Computed values

When a zirconium atom occupying a carbon lattice site (Zr_C) in 4H-silicon carbide (polytype 4H, site C(k), defect charge +2, Zr off-site after relaxation, defect density 1e20 cm^-3, scattering by free carriers excluded, direction-averaged) is calculated with HSE06 (partly with r2SCAN force constants) + T-matrix and Boltzmann transport (remark: the same calculation in r2SCAN missed its lab check on dopants that give free carriers; from a small supercell, whose images affect the defect strongly), the lattice thermal conductivity at 300 K (with only the defect's mass change) is 186 W/(m K).